Calculated properties

At the DFT (r2SCAN) level, HfZr3Rh2 in P4mm shows a colour CIELAB (L*) of 81, a colour CIELAB (a*) of -1, a colour CIELAB (b*) of 4 and a colour CIELAB (C*) of 4.
At the DFT (r2SCAN) level, La2Zn5Al3 in Ibam shows a colour CIELAB (L*) of 79, a colour CIELAB (a*) of 1, a colour CIELAB (b*) of -1 and a colour CIELAB (C*) of 1.
According to DFT (r2SCAN), Sr2PdGa10 in I4/mmm has a colour CIELAB (L*) of 81, a colour CIELAB (a*) of -1, a colour CIELAB (b*) of 0.00 and a colour CIELAB (C*) of 1.
According to DFT (r2SCAN), Ba5SrZn6 in Cmmm has a colour CIELAB (L*) of 82, a colour CIELAB (a*) of -2, a colour CIELAB (b*) of -6 and a colour CIELAB (C*) of 6.
At the DFT (r2SCAN) level, CoSn4 in Fdd2 shows a colour CIELAB (L*) of 85, a colour CIELAB (a*) of -1, a colour CIELAB (b*) of -1 and a colour CIELAB (C*) of 1.
At the r²SCAN+rVV10 level, La4As3Se in I4/mmm shows a colour CIELAB (L*) of 62, a colour CIELAB (a*) of 0.00, a colour CIELAB (b*) of 1 and a colour CIELAB (C*) of 1.
At the DFT (r2SCAN) level, La2Ag4Zn5 in Fmmm shows a colour CIELAB (L*) of 81, a colour CIELAB (a*) of -2, a colour CIELAB (b*) of 5 and a colour CIELAB (C*) of 6.
At the DFT (r2SCAN) level, CaCuSi2 in Cmcm shows a colour CIELAB (L*) of 73, a colour CIELAB (a*) of 2, a colour CIELAB (b*) of -1 and a colour CIELAB (C*) of 2.
According to DFT (r2SCAN), Ni3Au2Ga8 in Cmmm has a colour CIELAB (L*) of 82, a colour CIELAB (a*) of 1, a colour CIELAB (b*) of 4 and a colour CIELAB (C*) of 4.
At the DFT (r2SCAN) level, SrPtGa3 in Cmcm shows a colour CIELAB (L*) of 82, a colour CIELAB (a*) of 0.00, a colour CIELAB (b*) of 8 and a colour CIELAB (C*) of 8.
According to DFT (r2SCAN), MnPt3 in P63/mmc has a colour CIELAB (L*) of 81, a colour CIELAB (a*) of 0.00, a colour CIELAB (b*) of 3 and a colour CIELAB (C*) of 3.
According to DFT (r2SCAN), ZrCoP in P21/m has a colour CIELAB (L*) of 77, a colour CIELAB (a*) of 2, a colour CIELAB (b*) of 2 and a colour CIELAB (C*) of 3.
According to DFT (r2SCAN), Ti2RuPt in P4/mmm has a colour CIELAB (L*) of 75, a colour CIELAB (a*) of 4, a colour CIELAB (b*) of -1 and a colour CIELAB (C*) of 4.
According to DFT (r2SCAN), Sr2PtP3 in Fmmm has a colour CIELAB (L*) of 70, a colour CIELAB (a*) of -3, a colour CIELAB (b*) of 3 and a colour CIELAB (C*) of 4.
At the DFT (r2SCAN) level, Th2OsPt3Si4 in P-4m2 shows a colour CIELAB (L*) of 76, a colour CIELAB (a*) of -1, a colour CIELAB (b*) of 2 and a colour CIELAB (C*) of 2.
According to DFT (r2SCAN), Ni2CuB2 in P4/mbm has a colour CIELAB (L*) of 74, a colour CIELAB (a*) of -1, a colour CIELAB (b*) of -1 and a colour CIELAB (C*) of 1.